Compound & Symmetry & Method & Remark & net spin moment [μ_B/atom] \\
\hline
beta-NaFeO2-type CdGeN₂ & - & r2SCAN+D4 & - & 0.00 \\
ZnSrPF & P4/nmm & r2SCAN & - & 0.00 \\
CuGdSrTe₃ & Cmcm & r2SCAN & - & 0.00 \\
RhPSe & R3 & r2SCAN & - & 0.00 \\
NdO(OH) & P21 & r2SCAN & 4f moments left out & 0.00 \\
PdRaF₄ & Cmc2₁ & r2SCAN & - & 0.00 \\
TlLiF₄ & P2₁2₁2 & PBE & - & 0.00 \\
TiOCl & Pmmn & r2SCAN+rVV10 & - & 0.00 \\
Pt₂TeCl₆ & P1̄ & r2SCAN+D4 & - & 0.00 \\
AlCuMg & Cmcm & r2SCAN & - & 0.00 \\
VO & P4₂/mmc & r2SCAN+U & - & 0.00 \\
LaSeBr & R3̄m & HSEsol & - & 0.00 \\
HgPtY & Pnma & r2SCAN & - & 0.00 \\
Pd₃I₄Cl₂ & I4₁22 & PBE & - & 0.00 \\
Pb₂Ba₃O₇ & I4/mmm & r2SCAN & - & 0.00 \\
PtY & Pm3̄m & r2SCAN & - & 0.00 \\